First-principles data

With DFT-HSE06, we obtain for a (010)-oriented surface of Ag2SiSe3 (P2_1/c, monoclinic) (6.9 Å thick layer) an E_vac − E_VBM of 6.02 eV.